Computed values

Within LDA, tetragonal Y3Pt2Ga [P4/mmm] is found to have a density of states N(E) averaged over approximately E_F ± 0.2 eV of 0.630 states/eV per atom.
CaLaPtCu [P3m1] was studied in optPBE-vdW, where its density of states N(E) averaged over approximately E_F ± 0.2 eV equals 0.640 states/eV per atom and its mean carrier speed at the Fermi energy equals 3.546 10⁵ m/s.
Within rSCAN, cubic HfNiCuIn [F-43m] is found to have a density of states N(E) averaged over approximately E_F ± 0.2 eV of 0.392 states/eV per atom and a mean carrier speed at the Fermi energy of 4.601 10⁵ m/s.
Within PBEsol, monoclinic nickel trialuminide (NiAl3) [C2/m] (+2% uniaxial strain along [100]) is found to have a density of states N(E) averaged over approximately E_F ± 0.2 eV of 0.475 states/eV per atom, a mean carrier speed at the Fermi energy of 6.740 10⁵ m/s, a strain energy of 0.591 meV per atom and a σ_uniaxial (tensile > 0) of 0.692 GPa.
Within r2SCAN, NiAs-type palladium monotelluride (-1.5% uniaxial strain along [0001]) is found to have a density of states N(E) averaged over approximately E_F ± 0.2 eV of 0.509 states/eV per atom, a mean carrier speed at the Fermi energy of 5.868 10⁵ m/s, a strain energy of 1.488 meV per atom and a σ_uniaxial (tensile > 0) of -1.552 GPa.
MgAgZn2 [P4/mmm] was studied in vdW-DF-cx, where its density of states N(E) averaged over approximately E_F ± 0.2 eV equals 0.296 states/eV per atom and its mean carrier speed at the Fermi energy equals 11.73 10⁵ m/s.
TiTaCu2 [P-6m2] was studied in PBEsol, where its density of states N(E) averaged over approximately E_F ± 0.2 eV equals 1.007 states/eV per atom, its polarization-averaged intraband plasma energy equals 4.533 eV, its ab-plane unscreened plasma frequency equals 4.388 eV, its bare c-axis plasma frequency ω_p,c equals 4.810 eV, its mean ρ_0 × λ over crystal directions equals 9.642 10⁻¹⁶ Ω m² and its ρ_0λ within the basal plane equals 10.00 10⁻¹⁶ Ω m².
Within optB88-vdW, triclinic Ti4Ta4CrMo [P-1] (-3.6% biaxial strain in the (001) plane) is found to have a density of states N(E) averaged over approximately E_F ± 0.2 eV of 1.321 states/eV per atom, a strain energy of 34.36 meV per atom and an average in-plane stress (σ_xx + σ_yy)/2 (tensile > 0) of -9.167 GPa.
hexagonal ScAu4Sn [P6/mmm] was studied in HSEsol (remark: doubtful: the k-mesh, or the interpolation on it, may be too coarse), where its density of states N(E) averaged over approximately E_F ± 0.2 eV equals 0.347 states/eV per atom.
Within PBEsol, rhombohedral IrPd [R-3m] is found to have a density of states N(E) averaged over approximately E_F ± 0.2 eV of 1.319 states/eV per atom, a mean carrier speed at the Fermi energy of 4.488 10⁵ m/s, a polarization-averaged intraband plasma energy of 7.931 eV, an ab-plane unscreened plasma frequency of 7.818 eV, a bare c-axis plasma frequency ω_p,c of 8.151 eV and a mean ρ_0 × λ over crystal directions of 4.562 10⁻¹⁶ Ω m².
tetragonal Mo2WAl [P4/mmm] (on the lattice of Ti2WAl) was studied in LDA (VWN), where its density of states N(E) averaged over approximately E_F ± 0.2 eV equals 1.290 states/eV per atom and its mean carrier speed at the Fermi energy equals 2.575 10⁵ m/s.
Within r2SCAN+SOC, cubic PtAg3 [Pm-3m] (+2% biaxial strain in the (111) plane) is found to have a density of states N(E) averaged over approximately E_F ± 0.2 eV of 0.292 states/eV per atom, a strain energy of 8.175 meV per atom and an average in-plane stress (σ_xx + σ_yy)/2 (tensile > 0) of 3.751 GPa.
Within LDA (VWN), VS2 [R-3m] (-1.6% biaxial strain in the (0001) plane) is found to have a density of states N(E) averaged over approximately E_F ± 0.2 eV of 0.693 states/eV per atom and a mean carrier speed at the Fermi energy of 3.272 10⁵ m/s.
tetragonal BaTeSe2 [P4mm] (-1% biaxial strain in the (001) plane) was studied in r2SCAN (remark: doubtful: the k-points may have missed a band edge, or a crossing of bands), where its density of states N(E) averaged over approximately E_F ± 0.2 eV equals 0.008 states/eV per atom.
Within optB86b-vdW, Ti4Mo [R-3m] is found to have a density of states N(E) averaged over approximately E_F ± 0.2 eV of 1.186 states/eV per atom.
Within MS-PBEl, Re5Ga [Cmmm] (-1.5% biaxial strain in the (100) plane) is found to have a density of states N(E) averaged over approximately E_F ± 0.2 eV of 0.928 states/eV per atom.
Within LDA, FeIr7 [Fm-3m] (remark: not the ground state; doubtful) is found to have a density of states N(E) averaged over approximately E_F ± 0.2 eV of 1.254 states/eV per atom.
Within LDA (VWN), orthorhombic Sc3Zr [Cmmm] is found to have a density of states N(E) averaged over approximately E_F ± 0.2 eV of 1.724 states/eV per atom and a mean carrier speed at the Fermi energy of 2.058 10⁵ m/s.
Within rev-vdW-DF2, cubic AgCoP [F-43m] is found to have a density of states N(E) averaged over approximately E_F ± 0.2 eV of 0.873 states/eV per atom, a mean carrier speed at the Fermi energy of 4.055 10⁵ m/s, a spin polarisation of the electronic states near the Fermi level of -13.44 % and a largest atomic spin magnetic moment of 0.644 μ_B.
orthorhombic MnPd2PtO6 [Cmmm] was studied in r2SCAN+rVV10, where its density of states N(E) averaged over approximately E_F ± 0.2 eV equals 0.366 states/eV per atom, its spin polarisation of the electronic states near the Fermi level equals -9.89 % and its largest atomic spin magnetic moment equals 4.295 μ_B.
tetragonal ruthenium(IV) oxide (RuO2) [P4_2/mnm] (+2.25% shear strain between [100] and [001]) was studied in LDA, where its density of states N(E) averaged over approximately E_F ± 0.2 eV equals 0.584 states/eV per atom, its strain energy equals 1.865 meV per atom and its shearing stress equals 2.636 GPa.
Within HSE06, rhombohedral Pt2NiAl3 [R3m] (+0.5% biaxial strain in the (11-20) plane) is found to have a density of states N(E) averaged over approximately E_F ± 0.2 eV of 0.352 states/eV per atom, a strain energy of 0.257 meV per atom and an average in-plane stress (σ_xx + σ_yy)/2 (tensile > 0) of 0.527 GPa.
SrLaAu2P2 [P-3m1] (on the lattice of SrLaPt2P2) was studied in PBEsol+SOC, where its density of states N(E) averaged over approximately E_F ± 0.2 eV equals 0.361 states/eV per atom.
monoclinic In2Sn [C2/m] was studied in r2SCAN (remark: doubtful), where its density of states N(E) averaged over approximately E_F ± 0.2 eV equals 0.444 states/eV per atom.